DFT results

formula & symmetry & case & theory & remark & result \\
\hline
InGaZnO4 quenched into the amorphous state at 3 K ps⁻¹ & - & In atom (bonded to 6 O; 3.10 Å from the defect) at interstitial H (charge -1; as H on metal; nearest metals In at 1.8 Å, Zn at 2.5 Å, Ga at 2.9 Å, In at 3.1 Å and Ga at 3.1 Å) & LAK on r2SCAN geometries & such values missed their lab check, which had only other elements; a learned potential made the glass; usually not the lowest form at this charge; includes a lasting rearrangement of the glass & C_Q (e²qQ/h) of ¹¹⁵In -254 MHz \\
zincblende Si0.5Ge0.5 & F-43m, no. 216 & substitutional niobium impurity at the silicon site (NbSi), an ordered alloy, charge -1, spin 1, about Td symmetry, nucleus: Si with 4 Ge at 2.38 to 2.40 Å, 3.96 Å from the atom with the most spin, mean of 12 alike & DD-PBE0 on HSE06 geometries & - & Voronoi atomic spin population ρ 0.016 electrons \\
homogeneous gas reaction in which MoO2F2 and SiCl4 swap ligands to yield MoO2ClF and SiCl3F & - & - & transition-state theory with Eckart tunneling on ωB97M-V//ωB97X-D3(BJ) & not checked against measurements & log₁₀ of the rate coefficient in cm³ molecule⁻¹ s⁻¹ at 100 °C in the high-pressure limit -23.8; log₁₀ of the rate coefficient in cm³ molecule⁻¹ s⁻¹ at 200 °C in the high-pressure limit -21.9; log₁₀ of the rate coefficient in cm³ molecule⁻¹ s⁻¹ at 300 °C in the high-pressure limit -20.6; log₁₀ of the rate coefficient in cm³ molecule⁻¹ s⁻¹ at 400 °C in the high-pressure limit -19.7 \\
gas-phase dissociative electron attachment e⁻ + Nb(O)Et3 → Nb(O)Et2 + C2H5⁻ & - & - & PBE0-D3(BJ)//ωB97X-D3(BJ) & not checked against measurements & thermochemical threshold Eth(0 K) 2.98 eV \\
SiHCl2 adsorbed on Si-terminated MnP-type RhSi(011) (axes b < a < c) precovered with 4.4 CH2CHCH2 per nm² & - & lateral cell area: 1.58 nm² & r2SCAN+rVV10//rev-vdW-DF2 & the same calculation in rev-vdW-DF2 missed its lab check on clean surfaces; the layer rearranges into a higher form than its reference, and a lower one may exist & formation energy taking HCl(g), SiH4(g) and H2(g) as reference states -2.20 eV \\
a-In–Ga–Zn–O with cation ratio In:Ga:Zn = 2:1:3 & - & O atom (bonded to 2 In and 1 Ga; 3.06 Å from the defect) at an O vacancy holding one H (charge -1; as H on metal; the missing O was bonded to 2 In and 2 Zn; nearest metals In at 2.2 Å, In at 2.3 Å, Zn at 2.4 Å, Ga at 2.9 Å and Zn at 3.0 Å) & HSE06 on r2SCAN geometries & such values missed their lab check; a learned potential made the glass; it may ionize in a larger cell; metals trap two of the electrons, and in HSE06 such forms are almost never as stable as charge +1 & ¹⁷O quadrupolar coupling constant C_Q 4.72 MHz \\
ZnS & F-43m & in tension along [100], other stresses relaxed & DFT-r2SCAN & past the first instability in r2SCAN; on a coarse k-mesh that may miss the band edges & Eg at σ_max(r2SCAN) 0.00 eV \\
zincblende SiC & - & hydrogen–carbon complex (H_i–C_Si), 3C polytype, charge 0, spin 1/2, about C3v symmetry, nucleus: C with 3 C at 1.57 Å and 1 H at 1.65 Å, part of the defect and with the most spin & DFT-HSE06 & - & isotropic ¹³C hyperfine coupling constant 86.7 MHz; axial component b of the carbon-13 hyperfine tensor (A∥ = a + 2b) 51.9 MHz; Voronoi atomic spin population ρ 0.447 electrons; s-orbital spin population in the atom's PAW sphere 0.022 electrons; p contribution to the site's PAW-sphere spin magnetisation 0.282 electrons \\